DFT results

formula & space group & method & remark & result \\
\hline
tetragonal Ga2AlP2As & I-4m2 & GFN1-xTB (tight binding) & - & elastic tensor component C44 43.46 GPa; ν (Hill average) 0.274; Vickers hardness (empirical model) 5.239 GPa; longitudinal sound velocity vl (polycrystalline) 5.457 km/s; transverse elastic wave velocity in the polycrystal 3.047 km/s; Debye temperature derived from elastic moduli 357.9 K \\
tetragonal AgGa3As2Te2 & P-4m2 & DFT (LDA) & - & elastic tensor component C44 28.52 GPa; ν (Hill average) 0.324; longitudinal sound velocity vl (polycrystalline) 4.021 km/s; transverse elastic wave velocity in the polycrystal 2.050 km/s; Debye temperature derived from elastic moduli 231.7 K \\
trigonal Ti3VC2Sb2 & P3m1 & PET-OMAD-S (machine-learned potential) & - & elastic tensor component C44 97.92 GPa; ν (Hill average) 0.272; longitudinal sound velocity vl (polycrystalline) 6.163 km/s; transverse elastic wave velocity in the polycrystal 3.449 km/s; Debye temperature derived from elastic moduli 472.6 K \\
cubic Rb2PdH6 & Fm-3m & DFT-PBEsol & - & elastic tensor component C44 7.43 GPa; ν (Hill average) 0.293; longitudinal sound velocity vl (polycrystalline) 2.828 km/s; transverse elastic wave velocity in the polycrystal 1.531 km/s; Debye temperature derived from elastic moduli 199.0 K \\
tetragonal Nb2PtPd & P4/mmm & PET-OMat-S (machine-learned potential) & - & elastic tensor component C44 124.6 GPa; ν (Hill average) 0.293 \\
tetragonal CuIn2BiSe2 & I-4m2 & SOGGA & - & elastic tensor component C44 17.55 GPa; ν (Hill average) 0.374; longitudinal sound velocity vl (polycrystalline) 3.309 km/s; transverse elastic wave velocity in the polycrystal 1.484 km/s; Debye temperature derived from elastic moduli 164.3 K \\
cubic TiIrP & F-43m & WC & - & elastic tensor component C44 89.43 GPa; ν (Hill average) 0.346; longitudinal sound velocity vl (polycrystalline) 5.549 km/s; transverse elastic wave velocity in the polycrystal 2.695 km/s; Debye temperature derived from elastic moduli 358.7 K \\
tetragonal BaAgC2 & P4/mmm & SevenNet-l3i5 (machine-learned potential) & - & elastic tensor component C44 37.86 GPa; ν (Hill average) 0.337; longitudinal sound velocity vl (polycrystalline) 4.174 km/s; transverse elastic wave velocity in the polycrystal 2.068 km/s; Debye temperature derived from elastic moduli 258.5 K \\
trigonal ScPd2Ga2 & P-3m1 & PET-OMAD-S (machine-learned potential) & - & elastic tensor component C44 15.39 GPa; ν (Hill average) 0.367; longitudinal sound velocity vl (polycrystalline) 4.543 km/s; transverse elastic wave velocity in the polycrystal 2.084 km/s; Debye temperature derived from elastic moduli 270.4 K \\
Pb3SnSeTe3 & P4/mmm & GFN1-xTB (tight binding) & - & elastic tensor component C44 16.97 GPa; ν (Hill average) 0.279; longitudinal sound velocity vl (polycrystalline) 4.312 km/s; transverse elastic wave velocity in the polycrystal 2.387 km/s; Debye temperature derived from elastic moduli 261.0 K \\
tetragonal CoAg5 & P4/mmm & EAM (force field) & - & elastic tensor component C44 52.60 GPa; ν (Hill average) 0.351; longitudinal sound velocity vl (polycrystalline) 3.978 km/s; transverse elastic wave velocity in the polycrystal 1.906 km/s; Debye temperature derived from elastic moduli 252.5 K \\
rhombohedral CaSc2HfO6 & R-3 & MACE-MPA-0 (machine-learned potential) & - & elastic tensor component C44 28.81 GPa; ν (Hill average) 0.257; longitudinal sound velocity vl (polycrystalline) 6.052 km/s; transverse elastic wave velocity in the polycrystal 3.459 km/s; Debye temperature derived from elastic moduli 470.4 K \\
tetragonal Y3LiCu2 & P4/mmm & PET-MAD-S 1.6 (machine-learned potential) & - & elastic tensor component C44 29.00 GPa; ν (Hill average) 0.262; longitudinal sound velocity vl (polycrystalline) 4.105 km/s; transverse elastic wave velocity in the polycrystal 2.332 km/s; Debye temperature derived from elastic moduli 274.7 K \\
tetragonal NiCuAl2 & P4/mmm & PET-OMat-S (machine-learned potential) & - & elastic tensor component C44 102.7 GPa; ν (Hill average) 0.321; longitudinal sound velocity vl (polycrystalline) 6.052 km/s; transverse elastic wave velocity in the polycrystal 3.106 km/s; Debye temperature derived from elastic moduli 446.0 K \\
ZrPd6In & P4/mmm & PET-OMat-S (machine-learned potential) & - & elastic tensor component C44 80.77 GPa; ν (Hill average) 0.319; longitudinal sound velocity vl (polycrystalline) 4.671 km/s; transverse elastic wave velocity in the polycrystal 2.409 km/s; Debye temperature derived from elastic moduli 316.1 K \\
rhombohedral TiW2Nb3C3 & R3 & MACE-MPA-0 (machine-learned potential) & - & elastic tensor component C44 60.11 GPa; ν (Hill average) 0.345; longitudinal sound velocity vl (polycrystalline) 5.821 km/s; transverse elastic wave velocity in the polycrystal 2.832 km/s; Debye temperature derived from elastic moduli 400.1 K \\
trigonal Pb2MnI6 & P-31m & rVV10 & - & elastic tensor component C44 5.86 GPa; maximum atom-resolved spin moment 4.533 μB; ν (Hill average) 0.315 \\
tetragonal HfPdAl2 & P4/mmm & SevenNet-0 (machine-learned potential) & - & elastic tensor component C44 65.74 GPa; ν (Hill average) 0.344; longitudinal sound velocity vl (polycrystalline) 4.801 km/s; transverse elastic wave velocity in the polycrystal 2.343 km/s; Debye temperature derived from elastic moduli 306.1 K \\
tetragonal ordered InAs0.2Sb0.8 & I-4m2 & PET-MAD-S 1.6 (machine-learned potential) & - & elastic tensor component C44 29.68 GPa; ν (Hill average) 0.291; Vickers hardness (empirical model) 3.353 GPa; longitudinal sound velocity vl (polycrystalline) 3.664 km/s; transverse elastic wave velocity in the polycrystal 1.988 km/s; Debye temperature derived from elastic moduli 204.7 K \\
tetragonal PdCuZn2 & P4/mmm & PET-OMAD-S (machine-learned potential) & doubtful: it relaxed to a cell whose proportions differ from the given one's by over 8% & elastic tensor component C44 88.01 GPa; ν (Hill average) 0.400 \\
tetragonal ordered In0.2Ga0.8N & I-4m2 & SevenNet-l3i5 (machine-learned potential) & - & elastic tensor component C44 112.0 GPa; ν (Hill average) 0.291; Vickers hardness (empirical model) 11.93 GPa; longitudinal sound velocity vl (polycrystalline) 6.619 km/s; transverse elastic wave velocity in the polycrystal 3.591 km/s; Debye temperature derived from elastic moduli 513.1 K \\
trigonal SrFe2Sb2 & P-3m1 & DFT-HSE06 & doubtful: it relaxed to a cell whose proportions differ from the given one's by over 8% & elastic tensor component C44 -38.35 GPa; maximum atom-resolved spin moment 3.460 μB \\
V2Os & P-3m1 & SevenNet-l3i5 (machine-learned potential) & - & elastic tensor component C44 62.90 GPa; ν (Hill average) 0.381; longitudinal sound velocity vl (polycrystalline) 5.552 km/s; transverse elastic wave velocity in the polycrystal 2.438 km/s; Debye temperature derived from elastic moduli 341.8 K \\
rhombohedral Ba3La4Se9 & R3 & SevenNet-l3i5 (machine-learned potential) & - & elastic tensor component C44 13.87 GPa; ν (Hill average) 0.375; longitudinal sound velocity vl (polycrystalline) 3.347 km/s; transverse elastic wave velocity in the polycrystal 1.498 km/s; Debye temperature derived from elastic moduli 151.7 K \\